DFT results

crystal; symmetry; system; theory; remark; E_vac − E_F [eV]
Ru₂Co; P-6m2, #187; (11-20) surface plane, 6.6 Å film; GGA-PBEsol; -; 4.56
ZrCu₂In; -; (110) slab, about 9 Å thick, with Au for the outermost Cu; DFT-LDA; -; 4.83
KMnSb; P4/nmm, #129; (100) surface plane, 4.5 Å film; r²SCAN; not the ground state; 2.35
La₂Ir₂Pt₂P₃; I-4m2, #119; (100) surface plane, 6.1 Å film; HISS; -; 4.16
HgSnBi₂; Fm-3m, #225; (110) surface plane, 13.5 Å film; r²SCAN; -; 4.10
Ag3O4; -; (010) film, about 9 Å thick, with C for the outermost O; DFT-LDA; -; 4.71
Y4RuIr2; R-3m; (0001) surface, 15.5 Å film; GGA-PBEsol; -; 2.83
Fe₃PtPd₂; Pmmm, #47; (110) surface plane, 8.7 Å film; GGA-PBEsol; -; 4.99
Ni5Ga6; Immm; (001) surface, 17.8 Å film; GGA-PBEsol; -; 4.73
V3Co7; C2/m; (100) surface, 6.2 Å film; r²SCAN; doubtful; 4.07
Pt₅Al; C2/m, #12; (100) surface plane, 22.9 Å film; r²SCAN; -; 5.35
Sc₂N; -; (001) slab, about 7 Å thick, with Ti for the outermost Sc; GGA-PBEsol; -; 3.17
CrPO₅; -; silicon-for-phosphorus substitution in a sheet, 1 in 4; r2SCAN+rVV10; -; 7.48
Au₂Ag₃; Fdd2, #43; (010) surface plane, 10.5 Å film; r²SCAN; doubtful: a label or description may not fit the structure that was computed; 4.28
MgLaNiAl; -; (110) slab, about 8 Å thick (on the ordered crystal's own axes), with Ga for the outermost Al; WC; -; 3.61
LaY₄Se₅; R-3m, #166; (11-20) surface plane, 6.1 Å film; GGA-PBEsol; -; 2.79
ZrPd2Cu; I4/mmm; (100) surface, 5.9 Å film; BEEF-vdW; -; 4.35
Nb4CrSi3; I4/mcm; (101) surface, 10.9 Å film; SOGGA; -; 4.11
Y₃IrPd₂Al₃; P-62m, #189; (10-10) surface plane, 6.0 Å film; GGA-PBEsol; -; 3.00
Ir₂Ni; Pnma, #62; (001) surface plane, 7.9 Å film; DFT-LDA; -; 5.11
ZnInGa; -; (001) film, about 12 Å thick (on the ordered crystal's own axes); GGA-PBEsol; -; 4.11
TiPd; -; (100) slab, about 11 Å thick, with Au for the outermost Pd; optB88-vdW; -; 4.88
Y3NiIn5; P-62m; (10-10) surface, 19.1 Å film; HSEsol; -; 3.78
Au8InSn2; C2/m; (100) surface, 14.7 Å film; GGA-PBEsol; -; 4.52
La₄In₂O; I4/mmm, #139; (100) surface plane, 12.2 Å film; GGA-PBEsol; -; 2.73
Ti₃Nb₃Ge₂Si; P-62m, #189; (10-10) surface plane, 11.8 Å film; r²SCAN; -; 4.05
Nb₂TiSe₆; -; arsenic-for-selenium substitution (next to 1 Nb and 2 Ti) in a sheet, 1 in 18; r²SCAN; -; 5.14
Pd6ZnIn5; C2/m; (010) surface, 13.7 Å film; HISS; doubtful; 4.58
Ta2Mo3S5Se5; Cm; sheet, 2 layers; r²SCAN; doubtful; 5.69
Au₂AgZn; P4/mmm, #123; (110) surface plane, 8.5 Å film; GGA-PBEsol; -; 4.72
Sr₂TcO₄; I4/mmm, #139; (001) surface plane, 12.8 Å film; GGA-PBEsol; -; 2.05
NiTa2Se6; -; Bi substituting for Se (site 2 of 3) in a sheet, 1 in 18; HSE; doubtful; 5.12